According to optB86b-vdW on r²SCAN geometries, Gaᵢ migration in orthorhombic titanium disilicide (Cmcm, #63) (b > c > a) (remark: not checked against measurements) has an activation energy for migration in the [100] direction of 1.09 eV, an in-plane migration barrier, (010) plane of 1.14 eV, a barrier to long-range 3D migration of 1.97 eV, a solution energy at the highest saddle point, relative to bulk Ga of 5.33 eV, an energy cost of the true interstitial over the most stable form, where it replaces a host atom on its site of 0.38 eV and an interstitial migration energy E_m along a path that never takes a substitutional site of 1.76 eV. At the PBEsol level, diffusion of the pair of substitutional Cl and a vacancy on Si sites in bulk fluorite CoSi2 (remark: not checked against measurements) shows an E_m of 1.72 eV. At the PBEsol level, Znᵢ migration in cubic boron monoarsenide (path: the lowest for long-range travel, charge +2) (remark: not checked against measurements) shows a migration energy of 1.43 eV, a migration volume ΔV_m = ∂E_m/∂P of 2.5 Å^3, a slope of migration energy vs. tensile biaxial strain in the (001) plane of -33 meV/%, a minimum strain derivative of the migration barrier over orientations, uniaxial stress along [110] (tensile strain positive) of -43 meV/% and a highest change in migration barrier per unit tensile strain over all orientations, uniaxial stress along [110] of 11 meV/%. According to RPBE on r²SCAN geometries, Na migration by the interstitial mechanism in Mo2C (Pbcn) (axes a < c < b) (remark: not checked against measurements) has an activation energy for migration in the [001] direction of 0.72 eV, a barrier to long-range 3D migration of 2.10 eV and a solution energy at the highest saddle point, relative to bulk Na of 7.47 eV. According to optB86b-vdW on r²SCAN geometries, vacancy-mediated Y diffusion in tetragonal Ru₂Al₃ (I4/mmm, #139) (on the Al sublattice, in a pair with one Al vacancy) (remark: not checked against measurements; an upper bound; activation energies built on it missed their lab check) has an in-plane migration barrier, (001) plane of 1.58 eV, an upper bound on the migration barrier for three-dimensional diffusion of 3.67 eV and a highest saddle-point energy for solute jumps, relative to the most stable solute–vacancy pair of 0.32 eV. According to PBEsol on r²SCAN geometries, Beᵢ migration in hexagonal dipalladium silicide (P6̄2m, #189) (remark: not checked against measurements) has a barrier to long-range 3D migration of 1.77 eV and a solution energy at the highest saddle point, relative to bulk Be of 1.68 eV. At the optB86b-vdW on r²SCAN geometries level, Rh migration by the vacancy mechanism in TiN (Fm-3m) (on Ti's site, paired with a vacancy of Ti) (remark: not checked against measurements; activation energies built on it missed their lab check) shows a barrier to long-range 3D migration of 3.03 eV and a highest saddle-point energy for solute jumps, relative to the most stable solute–vacancy pair of 1.41 eV. At the RPBE on r²SCAN geometries level, vacancy-mediated Bi diffusion in hexagonal Ta₂AlC (P6₃/mmc, #194) (on the Al sublattice, in a pair with one Al vacancy) (remark: not checked against measurements; activation energies built on it missed their lab check) shows an in-plane migration barrier, (001) plane of 0.68 eV and a highest saddle-point energy for solute jumps, relative to the most stable solute–vacancy pair of 0.45 eV. At the RPBE on r²SCAN geometries level, Zr migration by the vacancy mechanism in HfB2 (P6/mmm) (on Hf's site, paired with a vacancy of Hf) (remark: not checked against measurements; activation energies built on it missed their lab check) shows an in-plane migration barrier, (001) plane of 6.35 eV, an upper bound on the migration barrier for three-dimensional diffusion of 8.68 eV and a highest saddle-point energy for solute jumps, relative to the most stable solute–vacancy pair of 6.32 eV. At the r²SCAN level, Ca migration by the vacancy mechanism in CuAl2 (I4/mcm) (on Al's site, paired with a vacancy of Al) (remark: not checked against measurements; an upper bound; activation energies built on it missed their lab check) shows an in-plane migration barrier, (110) plane of 2.03 eV, an upper bound on the migration barrier for three-dimensional diffusion of 2.34 eV and a highest saddle-point energy for solute jumps, relative to the most stable solute–vacancy pair of 1.47 eV. According to HSE06, diffusion of the B interstitial or interstitialcy along the Σ3 (112)[1-10] symmetric tilt grain boundary in diamond-cubic Si (q = 0) (remark: not checked against measurements) has an energy barrier to migration along [11̄0] of 1.14 eV and an energy barrier to migration along [111̄] of 1.49 eV. According to r²SCAN, vacancy-mediated Rh diffusion in cubic columbium (Im3̄m, #229) (on the Nb sublattice, in a pair with one Nb vacancy) (remark: not checked against measurements) has a barrier to long-range 3D migration of 1.64 eV, a highest saddle-point energy for solute jumps, relative to the most stable solute–vacancy pair of 1.64 eV and a binding energy of the solute–vacancy pair (positive values mean binding) of 0.26 eV.